Calculated properties

According to DFT-PBEsol, MgNiSi in Pnma, No. 62 has a D(E) averaged from about 0.4 eV below to about 0.4 eV above E_F of 0.369 states/eV per atom, an arithmetic mean of the Voigt and Reuss shear moduli of 56.58 GPa, a Young's modulus (Voigt–Reuss–Hill average) of 146.2 GPa, a ν_VRH of 0.292, a polycrystalline P-wave velocity of 6.621 km s⁻¹ and a polycrystalline transverse sound velocity of 3.586 km s⁻¹.

According to BEEF-vdW, a manganese dopant on an iron site in FePt2Ni in P4/mmm, No. 123 (1/8 substitution) has a D(E) averaged from about 0.4 eV below to about 0.4 eV above E_F of 0.892 states/eV per atom, a spin polarisation of the electronic states near the Fermi level of -51.69 %, a net spin magnetic moment per cell of 38.45 μB and a max. atomic spin moment m_s of 3.749 μB.